DFT results

crystal & space group & system & theory & work function [eV] \\
\hline
TlS (thallium monosulfide) & Fm-3m & (100)-oriented surface & r²SCAN & 4.83 \\
Zr3P(122) surface & Pnma & - & r²SCAN & 3.50 \\
NbW9 & P4/mmm & (111) surface & r²SCAN & 4.52 \\
MnFe4CoRh2 & P4/nmm & (112) surface & r²SCAN & 4.14 \\
Ru6TiSi5(132) surface & Cmmm & - & r²SCAN & 4.86 \\
Ti8Ga4N & P63/mmc & (10-10) surface & r²SCAN & 3.98 \\
Pd2Mg(103) surface & I4/mmm & - & r²SCAN & 4.38 \\
GaIrTi6(211) surface & Pm-3 & - & PBEsol & 3.86 \\